NbWS₂Te₂ in P-6m2 | DFT (LDA) | N(E) within ~0.2 eV of E_F 0.659 states/eV per atom
Sn₂CuAg in P3m1, lattice fixed to that of AgCuAl₂ | PBE+D3 | N(E) within ~0.2 eV of E_F 0.352 states/eV per atom | average Fermi velocity 9.856 10⁵ m/s
TaScH₂ in Pmmm | DFT (r2SCAN) | N(E) within ~0.2 eV of E_F 0.299 states/eV per atom
P₂Pd in I4/mmm | DFT (LDA) | N(E) within ~0.2 eV of E_F 0.527 states/eV per atom | average Fermi velocity 5.500 10⁵ m/s
L12 Cu₃Au in Pm-3m, under uniaxial strain of +3% in the [001] direction, other dimensions fixed | AM05 | N(E) within ~0.2 eV of E_F 0.297 states/eV per atom | average Fermi velocity 8.641 10⁵ m/s | ΔE vs. the undeformed cell 5.537 meV per atom | uniaxial stress (+ tensile, − compressive) 4.894 GPa
ReMoS₄, isolated sheet, biaxial in-plane strain ε = -1.6% | WC | N(E) within ~0.2 eV of E_F 0.493 states/eV per atom
V₂ZrSSe₅ in P3m1 | PBE+D3(BJ) | N(E) within ~0.2 eV of E_F 0.430 states/eV per atom | spin polarization ratio near the Fermi energy 44.60 % | largest atomic spin magnetic moment 1.064 μ_B
B2 MoTa | DFT (LDA) | N(E) within ~0.2 eV of E_F 0.612 states/eV per atom | average Fermi velocity 7.775 10⁵ m/s
PtTiZr₂Si₄ in Pm, -1% (001) biaxial strain | DFT-PBE | N(E) within ~0.2 eV of E_F 0.497 states/eV per atom | ΔE vs. the undeformed cell 2.066 meV per atom | mean in-plane normal stress in the tension-positive convention -1.950 GPa
In₃Li in Pm-3m, lattice fixed to that of YIn₃ | PW91 (remark: doubtful) | N(E) within ~0.2 eV of E_F 0.491 states/eV per atom | average Fermi velocity 10.27 10⁵ m/s
Ge₃C₂ in Imm2, lattice fixed to that of Si₃C₂ | rev-vdW-DF2 | N(E) within ~0.2 eV of E_F 0.126 states/eV per atom
B2 AuZn in Pm-3m, -1% biaxial strain in the (001) plane | DFT-PBEsol | N(E) within ~0.2 eV of E_F 0.237 states/eV per atom | average Fermi velocity 14.55 10⁵ m/s | mean in-plane normal stress in the tension-positive convention 0.218 GPa
IrRuSi₄ in P4/mmm, -1% (110) biaxial strain | DFT-PBE | N(E) within ~0.2 eV of E_F 0.570 states/eV per atom | ΔE vs. the undeformed cell 0.716 meV per atom | mean in-plane normal stress in the tension-positive convention -0.499 GPa
Cs₂TeBrF₆ in Fm-3m | DFT (r2SCAN) | N(E) within ~0.2 eV of E_F 0.406 states/eV per atom
Al5Co2MnPtNi in Pm, on the lattice of Fe5Co2MnPtNi | DFT (r2SCAN) (remark: doubtful) | N(E) within ~0.2 eV of E_F 0.295 states/eV per atom | spin polarization ratio near the Fermi energy -2.43 % | largest atomic spin magnetic moment 1.691 μ_B
selenium (Se) in Pmma, +3% (001) biaxial strain | r2SCAN+D3(BJ) | N(E) within ~0.2 eV of E_F 0.488 states/eV per atom | average Fermi velocity 9.793 10⁵ m/s | mean in-plane normal stress in the tension-positive convention 3.624 GPa